Simulation summary

At the DFT-PBE level, a neutral arsenic-on-gallium antisite defect in Ga2AlAs3 (Cm) (supercell size: 30 atoms, reference: pure elements) (remark: doubtful) shows an E_form of 1.77 eV.
At the DFT-PBEsol level, a neutral vacancy on the manganese sublattice in barium manganese arsenide (I4/mmm) (supercell size: 25 atoms, reference: pure elements) shows an E_form of 1.16 eV.
According to RPBE, the neutral nitrogen self-interstitial in nitratine (sodium nitrate) (R-3c) (supercell size: 30 atoms, reference: pure elements) (remark: doubtful: it includes the strain energy of another functional's geometry) has an E_form of 2.44 eV.
At the optB88-vdW level, a neutral vacancy on the sulfur sublattice in NbWS2Se2 (P-6m2) (supercell size: 24 atoms, reference: pure elements) (remark: doubtful: it includes the strain energy of another functional's geometry) shows an E_form of 3.75 eV.